DFT results

| Compound | Symmetry | Case | Functional | Result | experiment |
|---|---|---|---|---|---|
| TaNb2BiO10 | P-4 | - | GGA-PBEsol | conduction-band effective mass 0.43 m_e | - |
| Sn3ZnO4 | Pmm2 | under biaxial strain of +3% in the (001) plane | r²SCAN+rVV10 | calculated minimum direct band gap 2.034 eV | - |
| manganese monoselenide | I-4m2 | under biaxial strain of +2% in the (110) plane | LDA | a 3.954 Å; c-axis length 5.547 Å; density 5.134 g/cm3; mean nearest-neighbor separation 2.415 Å; minimum distance from Se to its nearest neighbors 2.415 Å; maximum first-shell bond length around selenium 2.415 Å | unstrained MnSe (cubic, Fm-3m): density 5.45 g/cm³ (298 K) |
| TiNb2CN2 | P3m1 | -2.4% [11-20] uniaxial strain | GGA-PBEsol | volume 10.2 Å³ per atom | - |